the aqueous cleavage of the Si-N bond of Si(CH3)(OH)2-NHSiH3 (a cluster model of SiCN) by HF with H3O⁺, 3 further explicit waters, etchant at 1 mol/L, its parts already together, associative path; LC-ωPBE-D3(BJ)/SMD//B3LYP-D4 (remark: this method missed its lab check); ΔG of the reactant complex vs. separated reactants (25 °C) 7.4 kJ/mol; free energy of activation from the separated reactants to the first transition state at 25 °C (Si–F bond formation with 2 hydrogen transfers) 23.8 kJ/mol; Gibbs free energy of the first intermediate (adduct) relative to the separated reactants at 25 °C -7.1 kJ/mol; Gibbs free energy change from the separated reactants to the second intermediate, an adduct, at 25 °C -2.4 kJ/mol; Gibbs free energy change from the separated reactants to the product complex at 25 °C -63.6 kJ/mol
Si–C bond cleavage in the SiC or SiCO cluster model Si(OH)3-CH2SiH3 by HF2⁻ in aqueous solution, microsolvated by 3 extra waters, 1 mol/L etchant, associative route; DLPNO-CCSD(T)/CBS//B3LYP-D4 plus ωB97M-V/SMD solvation (remark: this method missed its lab check); ΔG of the reactant complex vs. separated reactants (25 °C) 26.9 kJ/mol; Gibbs free energy of the first transition state (Si-F bond formation) relative to the separated reactants at 25 °C 62.5 kJ/mol; ΔG(separated reactants → intermediate adduct) at 25 °C 36.8 kJ/mol; free energy of the second transition state (Si–C bond breaking, 3 hydrogen transfers) with respect to the isolated reactants at 25 °C 144.6 kJ/mol; Gibbs free energy change from the separated reactants to the product complex at 25 °C -85.1 kJ/mol
aqueous cleavage of the Si-Si bond of SiF-Si at a corner of a ten-atom cage cut from silicon and capped with H, as on a (111) face (a cluster model of silicon) by water, extra explicit H2O: 3, medium: pure water, mechanism: associative; PBE0-D3(BJ)/SMD//B3LYP-D4 (remark: this method missed its lab check); ΔG of the reactant complex vs. separated reactants (25 °C) 20.9 kJ/mol; Gibbs free energy of the first transition state (Si-O bond formation) relative to the separated reactants at 25 °C 81.1 kJ/mol; ΔG(separated reactants → intermediate adduct) at 25 °C 70.7 kJ/mol; Gibbs free energy change from the separate reactants to transition state 2 (Si–Si bond rupture with 2 H transfers) at 25 °C 105.7 kJ/mol; Gibbs free energy change from the separated reactants to the product complex at 25 °C -37.9 kJ/mol
aqueous SiH(SiH3)2–Cl + H2O reaction (Si–Cl cleavage, cluster model of Si following a halogen etch), extra explicit H2O: 3, medium: pure water, mechanism: associative; r2SCAN-D4/SMD//B3LYP-D4 (remark: this method missed its lab check); ΔG of the reactant complex vs. separated reactants (25 °C) 22.3 kJ/mol; ΔG(separated reactants → intermediate adduct) at 25 °C 18.5 kJ/mol; ΔG(separated reactants → TS2) for Si–Cl bond cleavage with transfer of hydrogen at 25 °C 17.4 kJ/mol; Gibbs free energy change from the separated reactants to the product complex at 25 °C -1.0 kJ/mol
Si–C bond cleavage in Si(OH)2F-CH2SiH3 (SiC or SiCO cluster model) via acid hydrolysis with H3O⁺ in water, direct reaction in 1 M etchant without forming an adduct, 3 extra explicit solvent waters; DLPNO-CCSD(T)/CBS//B3LYP-D4 plus ωB97M-V/SMD solvation (remark: this method missed its lab check; probably too high, as the hydronium must stay beside the bond); ΔG of the reactant complex vs. separated reactants (25 °C) 34.9 kJ/mol; Gibbs energy at 25 °C of the hydrogen-transfer transition state TS1 with respect to the infinitely separated reactants 178.1 kJ/mol; Gibbs energy of the uncleaved intermediate referenced to infinitely separated reactants at 25 °C 166.4 kJ/mol; Gibbs free energy change from the separated reactants to the product complex at 25 °C -29.3 kJ/mol
aqueous cleavage of the Si-O bond of SiF2-O in the ring SiF2O(SiH2O)3 (a cluster model of SiO2) by HF, microsolvated by 3 extra waters, 1 mol/L etchant, associative route; PBE0-D3(BJ)/SMD//B3LYP-D4 (remark: this method missed its lab check); ΔG of the reactant complex vs. separated reactants (25 °C) 24.8 kJ/mol; ΔG‡(TS1) vs. separated reactants (Si–F formation + H transfer, 25 °C) 29.9 kJ/mol; Gibbs free energy of the first intermediate (adduct) relative to the separated reactants at 25 °C 13.2 kJ/mol; Gibbs free energy of TS2 (Si–O bond formation) relative to the separated reactants at 25 °C 54.0 kJ/mol; Gibbs free energy change from the separated reactants to the second intermediate, an adduct, at 25 °C 45.7 kJ/mol; ΔG(separated reactants → adduct IM3) at 25 °C 40.6 kJ/mol
HF2⁻-induced Si–O bond scission in Si(OSiH3)(CH3)2–OSiH3 (low-k OSG cluster model) in aqueous solution, microsolvated by 3 extra waters, 1 mol/L etchant, associative route; LC-ωPBE-D3(BJ)/SMD//B3LYP-D4 (remark: this method missed its lab check); ΔG of the reactant complex vs. separated reactants (25 °C) 34.6 kJ/mol; Gibbs free energy of the first transition state (Si-F bond formation) relative to the separated reactants at 25 °C 88.0 kJ/mol; ΔG(separated reactants → intermediate adduct) at 25 °C 64.6 kJ/mol; ΔG(separated reactants → TS2) for Si–O bond cleavage with transfer of hydrogen at 25 °C 77.4 kJ/mol; Gibbs free energy change from the separated reactants to the product complex at 25 °C 36.3 kJ/mol
Si-Si bond oxidation by H2O2 in water (silicon cluster model Si(OH)F2-SiH3), 3 additional explicit water molecules, 1 M etchant, stepwise oxidation; DLPNO-CCSD(T)/CBS//B3LYP-D4 plus ωB97M-V/SMD solvation (remark: this method missed its lab check); ΔG of the reactant complex vs. separated reactants (25 °C) 25.2 kJ/mol; ΔG(separated reactants → intermediate adduct) at 25 °C 59.9 kJ/mol; Gibbs free energy of TS2 (Si–O formation, Si–Si and O–O cleavage, H transfer) relative to the separated reactants at 25 °C 78.7 kJ/mol; Gibbs free energy change from the separated reactants to the product complex at 25 °C -529.0 kJ/mol